compound; symmetry; theory; heat of formation [eV/atom]
YbAlO3; Pnma; r²SCAN; -3.40
ScAlN₂ (scandium aluminum nitride); R3̄m, No. 166; GGA-PBE; -1.46